| formula | space group | theory | modulus of rigidity [GPa] | E-modulus [GPa] | transverse contraction ratio | ρ [g cm⁻³] | K [GPa] | elastic anisotropy (universal index) |
|---|---|---|---|---|---|---|---|---|
| monoclinic Y₂RhGa | P2₁/m, monoclinic | DFT (r2SCAN) | 16.4 | 46.0 | 0.40 | 6.46 | 77.8 | 1.8 |
| monoclinic CuOF₂ | C2/m, monoclinic | r²SCAN+rVV10 | 13.8 | 35.8 | 0.30 | 3.92 | 20.0 | 7.3 |
| orthorhombic NiRuZnAl | Pmmm, orthorhombic | DFT (r2SCAN) | 101 | 258 | 0.28 | 8.35 | 194 | 0.65 |
| orthorhombic Ir₅PtAl₆ | Cmmm, orthorhombic | DFT (r2SCAN) | 115 | 298 | 0.29 | 13.4 | 240 | 0.71 |
| ScRhZn4 | F-43m | DFT (r2SCAN) | 85.1 | 211 | 0.24 | 7.90 | 133 | 0.00 |
| monoclinic Sc₃AsTe₂ | C2/c, monoclinic | DFT (r2SCAN) | 42.8 | 107 | 0.25 | 5.40 | 71.6 | 0.66 |
| orthorhombic Zr₅Al₂Te₂ | Cmce, orthorhombic | DFT (r2SCAN) | 50.5 | 131 | 0.29 | 6.44 | 105 | 0.75 |
| cubic MgNiIrIn | F4̄3m, cubic | DFT (r2SCAN) | 49.2 | 132 | 0.35 | 10.6 | 144 | 4.1 |
| V5MoSb2 | P-4m2 | DFT (r2SCAN) | 98.9 | 254 | 0.28 | 8.21 | 196 | 0.22 |
| trigonal Hf₂FeCu₃Al₂ | P3m1, trigonal | DFT (r2SCAN) | 76.9 | 195 | 0.27 | 9.10 | 141 | 0.01 |
| Pt2Mo-type VNi₂ | Immm, orthorhombic | DFT (r2SCAN) | 94.6 | 250 | 0.32 | 8.39 | 235 | 1.8 |
| monoclinic Ba₁₂Pd₅Pt | C2/m, monoclinic | r²SCAN+rVV10 | 6.0 | 15.9 | 0.32 | 4.89 | 13.6 | 2.2 |
| ScMoF6 | Fm-3m | r²SCAN+U | 39.2 | 104 | 0.33 | 3.14 | 101 | 8.8 |
| tetragonal Y₂Pd₄AlGe₃ | P4̄m2, tetragonal | DFT (r2SCAN) | 37.8 | 103 | 0.36 | 7.75 | 126 | 0.53 |
| tetragonal FeCo₂ | I4/mmm, tetragonal | DFT (r2SCAN) | 120 | 300 | 0.25 | 8.55 | 200 | 0.53 |
| Y2ScRhAl3Ge2 | Amm2 | DFT (r2SCAN) | 75.9 | 183 | 0.21 | 5.39 | 103 | 0.29 |